Calculated properties

PBE predicts that ordered Sn0.5Ge0.25Si0.25 (P3m1) (remark: without LO-TO splitting) has a top zone-centre optical mode of 314 cm^-1. PBEsol gives HgZn5Te6 (Cm) (remark: without LO-TO splitting) a top zone-centre optical mode of 190 cm^-1. MACE-MPA-0 (machine-learned potential) gives BeGePAs (R3m) (remark: without LO-TO splitting) a top zone-centre optical mode of 490 cm^-1. PET-OMAD-S (machine-learned potential) predicts that Li3InGa (R3m) (remark: without LO-TO splitting) has a top zone-centre optical mode of 368 cm^-1. MACE-MPA-0 (machine-learned potential) predicts that CoCuTe4 (P2_1/c) (remark: without LO-TO splitting) has a top zone-centre optical mode of 210 cm^-1. PBEsol gives Ti2TaAl3 (Pmmm) (remark: without LO-TO splitting) a top zone-centre optical mode of 327 cm^-1. EAM (force field) predicts that Fe4Ni (I4/m) (remark: without LO-TO splitting) has a top zone-centre optical mode of 294 cm^-1. PBE predicts that ordered Mg0.5Zn0.5Se (P3m1) (remark: without LO-TO splitting) has a top zone-centre optical mode of 281 cm^-1. PBE gives PdNi3Si4 (P2_1/m) (remark: without LO-TO splitting) a top zone-centre optical mode of 420 cm^-1. SevenNet-0 (machine-learned potential) gives RhCo2 (P-3m1) (remark: without LO-TO splitting) a top zone-centre optical mode of 311 cm^-1. PBEsol predicts that CuBi2 (I4/mcm) (remark: without LO-TO splitting) has a top zone-centre optical mode of 93 cm^-1. SevenNet-l3i5 (machine-learned potential) gives Ca2MgPtPd (Imm2) (remark: without LO-TO splitting) a top zone-centre optical mode of 269 cm^-1. Stillinger-Weber (force field) gives CdHgSTe (R3m) (remark: without LO-TO splitting) a top zone-centre optical mode of 328 cm^-1. PBE gives MoSiC2 (P63mc) (remark: without LO-TO splitting) a top zone-centre optical mode of 758 cm^-1. PET-MAD-S 1.6 (machine-learned potential) gives ordered TiGa0.5Al0.5 (Pmmm) (remark: without LO-TO splitting) a top zone-centre optical mode of 334 cm^-1. PET-OMat-S (machine-learned potential) predicts that La2AuZn (P4/mmm) (remark: without LO-TO splitting) has a top zone-centre optical mode of 108 cm^-1.